DFT results

r²SCAN gives Ag2Au4Ga [Cmmm, No. 65] a field gradient Vzz (Ag) of -5.59 ×10²¹ V/m², a field gradient's asymmetry (Ag) of 0.84, a field gradient Vzz (Ga) of 5.69 ×10²¹ V/m², a field gradient's asymmetry (Ga) of 0.13, a quadrupole coupling size (Ga) of 23.5 MHz and a highest NQR line (Ga) of 11.8 MHz. r²SCAN predicts that Sc7Au3N2 [Cmmm, No. 65] has a field gradient Vzz (N) of -0.80 ×10²¹ V/m², a field gradient's asymmetry (N) of 0.02, a quadrupole coupling size (N) of 0.394 MHz and a highest NQR line (N) of 0.298 MHz. r²SCAN gives Ag8In2Ga3 [P2/m, No. 10] a field gradient Vzz (In) of -7.51 ×10²¹ V/m², a field gradient's asymmetry (In) of 0.44, a quadrupole coupling size (In) of 140 MHz and a highest NQR line (In) of 23.0 MHz. r²SCAN gives Sc2ZrP3 [Pnma, No. 62] a field gradient Vzz (Zr) of -0.68 ×10²¹ V/m², a field gradient's asymmetry (Zr) of 0.90, a quadrupole coupling size (Zr) of 2.90 MHz and a highest NQR line (Zr) of 0.779 MHz. r2SCAN+U gives Ba2CaCuMo2F14 [C2/c] a field gradient Vzz (Mo) of -3.50 ×10²¹ V/m², a field gradient's asymmetry (Mo) of 0.97, a quadrupole coupling size (Mo) of 1.86 MHz and a highest NQR line (Mo) of 0.495 MHz. r2SCAN+rVV10 predicts that germanium monoselenide [I4/m, No. 87] has a field gradient Vzz (Ge) of -8.53 ×10²¹ V/m², a field gradient's asymmetry (Ge) of 0.86, a quadrupole coupling size (Ge) of 40.4 MHz, a highest NQR line (Ge) of 6.32 MHz, a field gradient Vzz (Se) of -3.30 ×10²¹ V/m² and a field gradient's asymmetry (Se) of 0.69. r2SCAN+rVV10 predicts that NiNF [P-3m1, No. 164] has a field gradient Vzz (Ni) of 1.10 ×10²¹ V/m², a field gradient's asymmetry (Ni) of 0.00, a quadrupole coupling size (Ni) of 4.30 MHz, a highest NQR line (Ni) of 2.15 MHz, a field gradient Vzz (N) of 0.65 ×10²¹ V/m² and a field gradient's asymmetry (N) of 0.00. r²SCAN predicts that Zr4CuSb7 [P4bm, No. 100] has a field gradient Vzz (Cu) of 1.18 ×10²¹ V/m², a field gradient's asymmetry (Cu) of 0.29, a quadrupole coupling size (Cu) of 6.25 MHz and a highest NQR line (Cu) of 3.17 MHz. r²SCAN predicts that LaGaO3 [Pm-3m] has a field gradient Vzz (La) of 0.00 ×10²¹ V/m², a field gradient Vzz (Ga) of 0.00 ×10²¹ V/m², a field gradient Vzz (O) of 4.04 ×10²¹ V/m², a field gradient's asymmetry (O) of 0.00, a quadrupole coupling size (O) of 2.50 MHz and a highest NQR line (O) of 0.750 MHz. r2SCAN+U predicts that Cs2RbVF6 [R-3m, No. 166] has a field gradient Vzz (F) of 4.86 ×10²¹ V/m² and a field gradient's asymmetry (F) of 0.39. r²SCAN gives Sr2Pd5As4 [Fmmm] a field gradient Vzz (Sr) of 3.95 ×10²¹ V/m², a field gradient's asymmetry (Sr) of 0.27, a quadrupole coupling size (Sr) of 29.2 MHz, a highest NQR line (Sr) of 4.83 MHz, a field gradient Vzz (As) of -5.60 ×10²¹ V/m² and a field gradient's asymmetry (As) of 0.92. r2SCAN+U predicts that CuCm2O4 [I4/mmm, No. 139] has a field gradient Vzz (Cu) of -4.04 ×10²¹ V/m², a field gradient's asymmetry (Cu) of 0.01, a quadrupole coupling size (Cu) of 21.5 MHz and a highest NQR line (Cu) of 10.7 MHz.